Computed values

## delafossite CuInO<sub>2</sub>(11-20) slab in R-3m, #166, t<sub>film</sub> = 5.0 Å
SevenNet-0 (machine-learned potential) results
E<sub>surf</sub>: 0.76 J/m^2

## GeTiO<sub>4</sub>(100) slab in Cmmm, #65, t<sub>film</sub> = 16.2 Å
rigid-ion Morse (force field) results
E<sub>surf</sub>: 1.86 J/m^2